First-principles data

Calculations on Cu2ZnSnS4 [I-4] (-2.25% uniaxial strain along [001]) with DFT-PBEsol yield an avg. transverse strain εT of 0.895 %.

With DFT-PBE, we obtain for AuCuSn₂ [P3̄m1] (-0.75% [11̄00] uniaxial strain) an avg. transverse strain εT of 0.322 %.